Computed values

* unsaturated As bond with As, Ga and In back-bonds, one each, near the interface of Al2O3 on As-terminated In0.5Ga0.5As(001), 1.4 Å into the In0.5Ga0.5As from interface 2, the lower As-terminated (001) face of In0.5Ga0.5As against Al2O3, total charge 0, reaction: As-H → H in one of that atom's back bonds: r2SCAN (remark: one path at one site in one model; the bonds that change differ from those named; not checked against measurements) energy of the transition state relative to the neutral passivated site alone 0.86 eV, energy of the final state relative to the neutral passivated site alone -0.49 eV